Computed values

Compound & Space group & System & Theory & Ionisation energy [eV] \\
\hline
Al$_{4}$CO$_{4}$(110) slab & Cmc2$_{1}$ & 9.6 Å film & PBEsol & 4.24 \\
Pb$_{6}$S$_{2}$SeTe$_{3}$(010) slab & C2/m & 13.2 Å film & r²SCAN+rVV10 & 4.83 \\
Ga$_{2}$PSb(010) slab & Cm & 8.2 Å film & r2SCAN & 5.12 \\
Ba$_{2}$Se$_{3}$(010) slab & P$\bar{1}$ & 4.9 Å film & TASK & 4.06 \\